{"formula": "ZrC", "sg": "Fm-3m", "case": "(100) surface, 16.5 Å slab model cleaved across an interlayer gap of 2.36 Å, relaxed with (1×1) periodicity, each face ending in Zr and C, Zr atom 0.06 Å deeper than the atom nearest the vacuum", "xc": "DFT-r2SCAN", "z − z_bulk (z along the outward surface normal) [Å]": -0.09, "magnitude of the lateral shift from the unrelaxed bulk position [Å]": 0.00, "Bader charge [e]": 1.96, "minimum Zr-C distance [Å]": 2.253}
{"formula": "non-crystalline InGaZnO4", "case": "O atom (bonded to 2 In, 1 Ga and 1 Zn; to 1 In, 1 Ga and 1 Zn without the defect; 3.60 Å from the defect) at an O vacancy holding one H (charge +1; as H on metal; the missing O was bonded to 1 In, 1 Ga and 2 Zn; nearest metals Ga at 2.0 Å, Zn at 2.2 Å, Zn at 2.4 Å, In at 3.0 Å and Ga at 3.1 Å)", "xc": "DFT-r2SCAN", "remark": "not checked against measurements; a learned potential made the glass; without the cell's charged background, about 0.2 eV higher per unit of positive charge; with the core hole its sign may differ", "O 1s XPS binding energy shift (initial-state approximation) referenced to the mean of all O sites in the defect-free film [eV]": -0.24, "ΔE_B(O 1s, initial state) with respect to the same site in the defect-free cell [eV]": 0.49}